tetragonal Li-Pa-Pd compound Li2PaPd5 (I4/mmm); DFT-r2SCAN; nearest neighbours (Li–Pd) 2.61 Å; nearest neighbours (Pa–Pd) 2.85 Å; nearest neighbours (Pd–Pd) 2.85 Å
cubic MgRh4Se8 (magnesium rhodium selenide) (F-43m); DFT-r2SCAN; states at the Fermi level per eV per atom of its element (Rh 4d) 1.03; states at the Fermi level per eV per atom of its element (Se 4p) 1.14
monoclinic Ba2Rh2Si (barium rhodium silicide) (C2/c); DFT-r2SCAN; elastic constant (C46) 5.4 GPa
tetragonal Zn-In-Sn compound ZnIn2Sn (P4/mmm); DFT-r2SCAN; plasma frequency 9.89 eV; rms Fermi velocity 14.8 ×10⁵ m/s; resistivity times mean free path 7.72 ×10⁻¹⁶ Ω m²; lowest plasma frequency 9.71 eV; highest plasma frequency 9.99 eV; resistivity times mean free path along best axis 7.60 ×10⁻¹⁶ Ω m²
monoclinic Na3LaU2Se6 (sodium lanthanum uranium selenide) (C2/m); r2SCAN+rVV10; electrons per atom (filled shells, Se 4p) 4.7; band centre from the valence band top (filled shells, Se 4p) -3.39 eV
tetragonal Th-Pb compound ThPb (I41/amd); DFT-r2SCAN; electrons per atom (filled shells, Th 6d) 2.8; band centre from the Fermi level (filled shells, Th 6d) -2.04 eV; electrons per atom (filled shells, Th 5f) 0.4; band centre from the Fermi level (filled shells, Th 5f) -1.20 eV; electrons per atom (filled shells, Pb 6s) 1.5; band centre from the Fermi level (filled shells, Pb 6s) -8.79 eV
rhombohedral Sr4Th3ZrN8 (strontium thorium zirconium nitride) (R-3m); DFT-r2SCAN; r2SCAN gap without the coupling 0.83 eV
orthorhombic MoPt2Si3 (molybdenum platinum silicide) (Pmc21); DFT-r2SCAN; formation energy -0.6 eV per atom
trigonal KCuMn2Br8 (potassium copper manganese bromide) (P-3); r2SCAN+U+rVV10; site moments (Cu) -0.59 μB; site moments (Mn) 4.29 μB
Sr2SiSe4 (Ama2); r2SCAN+rVV10; electron density of states mass 0.54 m_e; effective density of conduction states at 300 K 9.8e+18 per cm³; distance to the next conduction band 0.55 eV; hole mass 1.4 m_e; hole density of states mass 1.4 m_e; effective density of valence states at 300 K 4.2e+19 per cm³
orthorhombic Ti-Ni-Pt compound TiNi5Pt6 (Cmmm); DFT-r2SCAN; sizes of spin moments (with spin-orbit coupling, Ti) 0.18 μB; sizes of spin moments (with spin-orbit coupling, Pt) 0.22 μB; net spin moment (with spin-orbit coupling) 4.88 μB per formula unit
tetragonal Y-Rh-Ir-Ga compound YRhIrGa2 (I-4m2); DFT-r2SCAN; shear modulus 53.0 GPa; Young's modulus 141 GPa; Poisson ratio 0.33; density 9.84 g/cm³; hydrostatic bulk modulus 140 GPa; universal anisotropy index 0.26
orthorhombic Ca(AsF6)(BF4) (Pnma); DFT-r2SCAN; quadrupole coupling size (B) 0.061 MHz; highest NQR line (B) 0.032 MHz; field gradient Vzz (As) -4.22 ×10²¹ V/m²; field gradient's asymmetry (As) 0.02; quadrupole coupling size (As) 31.7 MHz; highest NQR line (As) 15.9 MHz
Zr2MnGe2 (C2/m); DFT-r2SCAN; nearest neighbours (Mn–Ge) 2.41 Å; nearest neighbours (Zr–Ge) 2.76 Å
orthorhombic Cu5NiS4 (copper nickel sulfide) (Pmmn); DFT-r2SCAN; mean Bader basin volume (Cu) 12.5 Å³; mean Bader basin volume (Ni) 11.9 Å³; mean Bader basin volume (S) 20.3 Å³
triclinic C16H15BrN2OS2 (P-1); r2SCAN+rVV10 shifted to the HSE06 gap; refractive index at long wavelengths 1.94; electronic permittivity 3.76; refractive index at 589 nm 2.06; birefringence at long wavelengths 0.471; birefringence at 589 nm 0.665; Abbe number 7.7